DFT results

With DFT-r2SCAN, we obtain for cubic Eu2PdRh (space group #225) a magnetic moment of 0.00 μB per atom. Calculations on monoclinic MgO3Sn (space group #12) with r2SCANh yield a formation energy of -2.24 eV per atom.